Formula; Space group; Functional; Computed least direct gap [eV]
Ba3(BO3)As; P63/mmc; GGA-PBE; 1.78